Calculated properties

* KPt4CdB2 in I-42m, #121: DFT-r2SCAN rigidity modulus 21 GPa, elastic modulus 58 GPa
* Mg4TeSe3 in R3m, #160: r2SCAN+rVV10 rigidity modulus 16 GPa, elastic modulus 43 GPa
* tricopper antimonide (Cu3Sb) in P6_3/mmc, #194: r2SCAN+rVV10 rigidity modulus 21 GPa, elastic modulus 59 GPa
* Ir2SiS3 in Pc, #7: r2SCAN+rVV10 rigidity modulus 122 GPa, elastic modulus 302 GPa
* CsY3In2Se6 in P-1, #2: r2SCAN+rVV10 rigidity modulus 16 GPa, elastic modulus 40 GPa
* Y3Mn4Fe4ScO16 in P1, #1: DFT-r2SCAN rigidity modulus 55 GPa, elastic modulus 147 GPa
* Sr5LaV2O7N3 in P21: DFT-r2SCAN rigidity modulus 41 GPa, elastic modulus 100 GPa
* spinel CdIn2Se4 in Fd-3m: r2SCAN+rVV10 rigidity modulus 19 GPa, elastic modulus 51 GPa
* Ir2HfIn in I4/mmm, #139: DFT-r2SCAN rigidity modulus 106 GPa, elastic modulus 274 GPa
* paralstonite barium calcium carbonate: DFT-r2SCAN rigidity modulus 28 GPa, elastic modulus 74 GPa
* La3TaS7 in P6_3, #173: DFT-r2SCAN rigidity modulus 22 GPa, elastic modulus 59 GPa
* MgZr in P4/nmm, #129: DFT-r2SCAN rigidity modulus 35 GPa, elastic modulus 88 GPa
* NbTe2I2 in P-1: r2SCAN+rVV10 rigidity modulus 13 GPa, elastic modulus 33 GPa
* Zr5NiSb3 in P6_3/mcm, #193: DFT-r2SCAN rigidity modulus 69 GPa, elastic modulus 174 GPa
* Li2Pt8Cu5 in P2/m, #10: DFT-r2SCAN rigidity modulus 75 GPa, elastic modulus 200 GPa
* FeNi2 in P-3m1, #164: DFT-r2SCAN rigidity modulus 81 GPa, elastic modulus 214 GPa